Simulation summary

compound	symmetry	case	method	remark	result
O6 Si2 W1	No. 15	tungsten-site iron (Fe$_{\mathrm{W}}$), 1 out of 4	DFT-r2SCAN	-	total magnetization of the cell 4 μB; maximum local spin moment 3.874 μB
Ge1 O4 Sn1	No. 65	oxygen-site arsenic (As$_{\mathrm{O}}$) (next to 2 Ge and 1 Sn), 1 out of 16	EV93	-	total magnetization of the cell 0.992 μB; maximum local spin moment 0.442 μB
Cs4 F3 H1	No. 221	fluorine-site oxygen (O$_{\mathrm{F}}$), 1 out of 12	DFT-r2SCAN	-	total magnetization of the cell 1 μB
F8 Ge2 Sn1	No. 12	fluorine-site sulfur (S$_{\mathrm{F}}$) (site 3 of 3), 1 out of 24	optB86b-vdW	-	total magnetization of the cell 1 μB; maximum local spin moment 0.292 μB
Ge1 O8 Si2 Sn1	No. 81	oxygen-site nitrogen (N$_{\mathrm{O}}$) (next to 1 Si), 1 out of 16	PBEsol+SOC	-	total magnetization of the cell 1 μB; maximum local spin moment 0.561 μB; maximum on-site orbital magnetic moment (absolute value) 0.000 μB
Cu3 O8 V2	No. 14	copper-site bismuth (Bi$_{\mathrm{Cu}}$) (site 1 of 2), 1 out of 6	BEEF-vdW	not the ground state; doubtful: the moment doesn't fit the electron count, so bands are partly filled on this k-mesh	total magnetization of the cell 0.828 μB; maximum local spin moment 0.518 μB
Ba2 La1 O6 Ru1	No. 2	lanthanum-site zirconium (Zr$_{\mathrm{La}}$), 1 out of 4	DFT-PBEsol	not the ground state	total magnetization of the cell 11 μB; maximum local spin moment 1.575 μB
Li2ClBr	I-42d	Te substituting for Cl, 1 in 8	DFT-r2SCAN	-	total magnetization of the cell 1.001 μB; maximum local spin moment 0.448 μB
Fr2HCl	R-3m	neutral Fr vacancy, 28-atom cell	DFT-r2SCAN	-	total magnetization of the cell 1 μB; maximum local spin moment 0.210 μB
stannite-type Cu$_{2}$CdSiTe$_{4}$	-	cadmium-site cobalt (Co$_{\mathrm{Cd}}$), 1 out of 4	DFT-r2SCAN	-	total magnetization of the cell 3 μB; maximum local spin moment 2.327 μB
VPt3S2Se6	-	P substituting for S (next to 3 Pt) in a sheet, 1 in 6	DFT-PBEsol	-	total magnetization of the cell 1.903 μB; maximum local spin moment 0.855 μB
scheelite-type CaMoO4	I41/a	Ni substituting for Mo, 1 in 4	DFT-PBEsol	doubtful: it relaxed to a cell whose proportions differ from the given one's by over 8%	total magnetization of the cell 4 μB; maximum local spin moment 1.431 μB
Be1 F4 Sr1	No. 14	beryllium-site aluminum (Al$_{\mathrm{Be}}$), 1 out of 8	DFT-PBEsol	-	total magnetization of the cell 1 μB; maximum local spin moment 0.093 μB
Al1 Cu1 Ru1	No. 216	ruthenium-site rhodium (Rh$_{\mathrm{Ru}}$), 1 out of 8	AM05	doubtful	total magnetization of the cell 0.140 μB; maximum local spin moment 0.017 μB
rhombohedral InSe	-	indium-site palladium (Pd$_{\mathrm{In}}$) (site 2 of 2), 1 out of 14	r2SCAN+rVV10	-	total magnetization of the cell 1 μB; maximum local spin moment 0.366 μB
Ba4 O9 Ta2	No. 176	barium-site hafnium (Hf$_{\mathrm{Ba}}$) (site 2 of 3), 1 out of 8	DFT-PBEsol	doubtful	total magnetization of the cell 0.248 μB; maximum local spin moment 0.053 μB